| crystal | space group | method | remark | result |
|---|---|---|---|---|
| Cd3Sc2Ge3O12 | Ia-3d | r2SCAN | - | E_hull 0.0 meV atom⁻¹; cohesive energy of the solid 5.08 eV per atom; density ρ 5.73 g/cm3 |
| orthorhombic Ca3Ru | Pnma | r2SCAN | - | mean atoms-in-molecules (AIM) charge on Ca 1.11 e; mean atoms-in-molecules (AIM) charge on Ru -3.33 e |
| tetragonal YZrZn2 | P4/mmm | r2SCAN | - | mean atomic volume 20.4 Å³ per atom |
| monoclinic Ca2Mg3Ni2 | C2/m | r2SCAN | - | mean atomic volume 21.4 Å³ per atom |
| triclinic FeOF3 | P-1 | HSE06 | - | maximum absolute local magnetic moment on Fe (atomic-sphere integration) 4.11 μB; maximum absolute local magnetic moment on O (atomic-sphere integration) 0.56 μB; maximum absolute local magnetic moment on F (atomic-sphere integration) 0.17 μB |
| hexagonal Sc10Ge3Sb3 | P-62m | r2SCAN | - | calculated band gap E_g 0.00 eV |
| Sc5Au4Ga | P4/mmm | r2SCAN | - | width of the hyperbolic region 0.00 eV; average interband dielectric loss factor ε″ over the 800–2500 nm band 26 |
| trigonal RbMnPuCl6 | P-31c | r²SCAN+U+rVV10 | - | magnitude of the Mn spin magnetic moment with spin-orbit coupling 4.50 μB; magnitude of the Pu spin magnetic moment with spin-orbit coupling 4.54 μB; total m_s (with SOC) 0.14 μB per formula unit |
| orthorhombic Y2In2AlSn3 | Pmmm | r2SCAN | - | g(E_F) 0.42 per eV per atom |
| Ag2Au6Ga | Immm | r2SCAN | - | mean Bader basin volume V_Bader of Ag 18.3 Å^3; mean Bader basin volume V_Bader of Au 21.4 Å^3; mean Bader basin volume V_Bader of Ga 11.9 Å^3 |
| monoclinic InVSe3 | P21/m | r2SCAN | - | spacing between the uppermost valence band and the next one of like spin 0.28 eV |
| monoclinic Sn3SeS3 | P21/m | r²SCAN+rVV10 | - | ΔH_f -0.43 eV per atom |
| CoSc7Br12 | R-3 | r²SCAN+rVV10 | - | electric field gradient V_zz at Co -1.70 ×10²¹ V/m²; quadrupole asymmetry parameter for cobalt 0.00; absolute value of eQV_zz/h at the cobalt nucleus 17.3 MHz; highest Co NQR frequency 3.71 MHz |
| orthorhombic Sn2OBrF | Cmme | r²SCAN shifted to the HSE06 gap | - | refractive index n_a at 589 nm 2.52; refractive index n_b at 589 nm 2.46; refractive index n_c at 589 nm 2.50 |
| monoclinic vanadium oxytrifluoride (VOF3) | Cm | r²SCAN+rVV10 | - | electron occupation of the 3d subshell per vanadium atom 2.7; mean energy of the filled vanadium 3d states measured from the valence band edge -3.16 eV; electron occupation of the 2p subshell per oxygen atom 4.5; mean energy of the filled oxygen 2p states measured from the valence band edge -1.70 eV; electron occupation of the 2p subshell per fluorine atom 5.4; mean energy of the filled fluorine 2p states measured from the valence band edge -2.28 eV |
| La6Pd2Au | Immm | r2SCAN | - | electron occupation of the 5d subshell per gold atom 9.5; band center ε_5d − E_F of occupied Au states -4.69 eV |
| tetragonal NbRhAl2 | P4/mmm | r2SCAN | metallic, and in good metals electrons carry most of the heat | κ_e (Wiedemann–Franz, 300 K) 62 W/m-K; Pugh ratio (K/G) 1.89; P-wave velocity V_P 6.60 km/s; S-wave velocity V_S 3.67 km/s; v_m 4.09 km/s; Debye characteristic temperature 495 K; κ_ph,min 1.3 W/m-K |
| orthorhombic Na4Au2BiAs | Amm2 | r2SCAN | - | ΔH_f -0.51 eV per atom |
| hexagonal FrGaGe | P-6m2 | r2SCAN | - | CIELAB lightness L* 62; CIE a* 1; CIELAB yellow-blue coordinate b* -8; CIELAB chroma C* 8 |
| monoclinic Pd2Au8Zn | C2/m | r2SCAN | - | C_abs/V of a small sphere in water (400–700 nm) 24 μm²/μm³; C_abs/V of a small sphere in water (700–1350 nm) 4.6 μm²/μm³ |
| Y7Ir3 | P63mc | r2SCAN | - | plasma frequency ω_p 0.99 eV; root mean square (RMS) electron velocity on the Fermi surface 1.41 ×10⁵ m/s; ρ_0λ product 77.8 ×10⁻¹⁶ Ω m²; minimum plasma frequency 0.97 eV; maximum plasma frequency 1.02 eV; product of resistivity and electron mean free path along the most favourable axis 70.6 ×10⁻¹⁶ Ω m² |
| K2MnCr2S6 | C2/m | r2SCAN | - | electron occupation of the 3p subshell per potassium atom 6.0; mean energy of the filled potassium 3p states measured from the valence band edge -13.94 eV; electron occupation of the 3d subshell per manganese atom 5.2; mean energy of the filled manganese 3d states measured from the valence band edge -3.40 eV; electron occupation of the 3d subshell per chromium atom 4.7; mean energy of the filled chromium 3d states measured from the valence band edge -1.95 eV |
| tetragonal Mn4FeRh5 | P4/mmm | r2SCAN | - | net magnetization 2.16 μB/atom |
| monoclinic La3ONS2 | C2/m | r2SCAN | - | B_0 69 GPa |
| D023 Pd3In | - | r2SCAN | - | B_0 162 GPa |
| orthorhombic Ba3Pd9Sn2 | Immm | r2SCAN | - | electric field gradient V_zz at Sn 12.6 ×10²¹ V/m²; quadrupole asymmetry parameter for tin 0.68 |
| triclinic C2H10CeCl3O3 | P-1 | HSE06 | - | calculated minimum direct energy gap 4.64 eV |
| orthorhombic C18H10N2SSe | Pmn21 | r²SCAN+rVV10 | - | hole effective mass along the c axis 1.8 m0; m*_h,a 11 m0 |
| tetragonal SrCd2MnF8 | I-4 | r²SCAN+U | - | first-neighbor distance r(Mn–F) 2.10 Å; first-neighbor distance r(Cd–F) 2.25 Å; first-neighbor distance r(Sr–F) 2.42 Å |
| rhombohedral IrPd3Ga4 | R3 | r2SCAN | - | mean atoms-in-molecules (AIM) charge on Ir -0.99 e; mean atoms-in-molecules (AIM) charge on Pd -0.50 e; mean atoms-in-molecules (AIM) charge on Ga 0.62 e |
| CsK2SbS4 | I-42m | r²SCAN+rVV10 | - | mean atoms-in-molecules (AIM) charge on Cs 0.82 e; mean atoms-in-molecules (AIM) charge on K 0.83 e; mean atoms-in-molecules (AIM) charge on Sb 1.69 e; mean atoms-in-molecules (AIM) charge on S -1.04 e |
| cubic HoBe13 | Fm-3c | r2SCAN | - | plasma frequency ω_p 4.24 eV; root mean square (RMS) electron velocity on the Fermi surface 6.08 ×10⁵ m/s; ρ_0λ product 17.7 ×10⁻¹⁶ Ω m² |